DFT results

Formula & Space group & Functional & Bulk elastic modulus [GPa] \\
\hline
Cu$_3$SbTe$_2$S$_2$ & Cmm2 & GGA-PBEsol & 67 \\
In$_3$AlGa$_3$SbAs$_6$ & Cm & GGA-PBEsol & 59 \\
Ta$_3$SnPb$_2$Se$_6$ & P-62m & GGA-PBEsol & 65 \\
InAl3P2Sb2 & Cmm2 & GGA-PBEsol & 64 \\
tricalcium aluminate & I4/mmm & HSE06 & 148 \\
LiAuAl2S4 & I-4 & GGA-PBEsol & 63 \\
In4P3Te & Pm-3m & LDA & 78 \\
RbCdAlBr$_6$ & P312 & PET-OMAD-S (machine-learned potential) & 16 \\